DFT (PBEsol) run on Mg3Au2Ag (P4/mmm) finished: lowest optical-branch frequency at the BZ center (negative for an imaginary mode) = 61.12 cm^-1, e-ph resistivity at 300 K (I ∥ ab) = 5.904 μΩ-cm, c-axis ρe-ph at 300 K = 6.386 μΩ-cm, electron-phonon coupling strength λ = 0.327, electronic mean free path ℓ at 300 K = 16.85 nm
r2SCAN+SOC run on Ta2NbC2Si (I4mm) finished: atomic volume = 14 A^3/atom